Simulation summary

cubic Rh (elemental rhodium) in No. 225, migration of a substitutional Mo impurity atom into a neighboring V_Rh, jump vector (0, 0.5, 0.5) in fractional coordinates, jump length 2.69 Å
functional: LAK + a wind-force scattering model
remark: the same calculation in r2SCAN missed its lab check; its sign is often wrong in transition metals
K (= Z*w·ρ, j ∥ jump direction, negative along the electron flow): 128 micro-ohm cm

orthorhombic LuSi (lutetium monosilicide) in No. 63, exchange of a host Lu atom with a neighboring Lu vacancy, jump vector (-0.5, 0.22, -0.5) in fractional coordinates, jump length 3.58 Å
functional: LAK + a wind-force scattering model
remark: the same calculation in r2SCAN missed its lab check; its sign is often wrong in transition metals
K (= Z*w·ρ, j ∥ jump direction, negative along the electron flow): -177 micro-ohm cm